Calculated properties

Formula & Space group & System & Theory & Remark & Result \\
\hline
NaSb3O4Br2 & Amm2 & - & DFT-PBEsol & without LO-TO splitting & ω_max(Γ) 546 cm⁻¹ \\
tetragonal NbNi & P4/mmm & - & DFT-r2SCAN & - & reflectivity at 589 nm 62.79 %; real part of the complex refractive index at 589 nm 2.324; 589 nm extinction coefficient 3.733; real part of the complex refractive index at 193 nm 1.033; 193 nm extinction coefficient 2.658 \\
tetragonal Na₂TlSbO₄ & I4̄2m & - & DFT-PBEsol & doubtful: the cell is unstable against strain in DFT & elastic constant C11 90.62 GPa; elastic constant C12 32.86 GPa; elastic constant C13 34.70 GPa; elastic constant C33 35.96 GPa; elastic constant C44 -25.20 GPa \\
triclinic PdO₂F₂ & P1̄ & ε_biax = +2.4% in the (100) plane, all other strains zero & r2SCAN+D3(BJ) & - & strain energy 4.207 meV per atom; average in-plane normal stress (+ tensile, − compressive) 2.920 GPa \\